Computed values

free-standing HfO2 slab (parent phase: tetragonal P42/nmc, orientation: (101), cation layers: 6), indexed on a 3.6 × 3.6 × 5.2 Å cell, 1×2 cell, bare, doped with 2 Al for Hf and 1 O vacancy per 89 Å² cell, dopants in the second cation layer by PBEsol on r²SCAN+rVV10 geometries (remark: the same calculation in r2SCAN+rVV10 missed its lab check; the doped film is only metastable; the doped film is only metastable with the dopants in the middle) => segregation energy from the film's middle (negative if favorable) -0.512 eV per Al